{"compound": "Sc₄Ir₇Si₆", "space_group": "Im-3m", "method": "DFT (r2SCAN)", "root mean square Fermi velocity [10⁵ m/s]": 3.32, "plasma frequency for light polarized along a [eV]": 2.65, "plasma frequency for light polarized along b [eV]": 2.65, "ωp,c [eV]": 2.65}